Calculated properties

We ran r²SCAN on a (102)-oriented surface of ferroelectric perovskite CdTiO<sub>3</sub> (Pna2<sub>1</sub>) and found that its surface energy γ is 1.20 J/m². When a (11-20)-oriented surface of barium niobium oxide (Ba<sub>4</sub>Nb<sub>2</sub>O<sub>9</sub>) (P321) is calculated with r²SCAN, the surface energy γ is 0.77 J/m². We ran GGA-PBEsol on a (01-15)-oriented surface of ThB<sub>2</sub>C (R-3m) and found that its surface energy γ is 2.10 J/m². We ran r²SCAN on a (110)-oriented surface of Ag<sub>7</sub>ZnCr<sub>8</sub>Hf<sub>8</sub>S<sub>32</sub> (Fmm2) and found that its surface energy γ is 0.60 J/m². When a (20-23)-oriented surface of C14 MgIr<sub>2</sub> is calculated with r²SCAN, the surface energy γ is 2.00 J/m². We ran r²SCAN on the (10-11) surface of FeCo6 (R-3) and found that its surface energy γ is 2.71 J/m². When the monoclinic Cu2CdGeSeS3 (001) surface (Cm, #8) is calculated with r²SCAN, the surface energy γ is 0.36 J/m². When a (101)-oriented surface of hafnium nitride (Hf<sub>4</sub>N<sub>5</sub>) (C2/m) is calculated with r²SCAN, the surface energy γ is 1.58 J/m². We ran r²SCAN on a (112)-oriented surface of calcium copper silicide (CaCu<sub>9</sub>Si<sub>2</sub>) (I4<sub>1</sub>/amd) and found that its surface energy γ is 1.52 J/m². We ran r²SCAN on a (110)-oriented surface of Sc<sub>2</sub>SbS (Pnma) and found that its surface energy γ is 0.96 J/m². When a (11-21)-oriented surface of Hf<sub>2</sub>ZnAl<sub>3</sub> intermetallic (P6<sub>3</sub>/mmc) is calculated with r²SCAN, the surface energy γ is 1.90 J/m². When the (11-1) surface of Gd8Ga7BO24 (P-1) is calculated with r²SCAN (remark: perhaps lowered by a distortion), the surface energy γ is 1.09 J/m².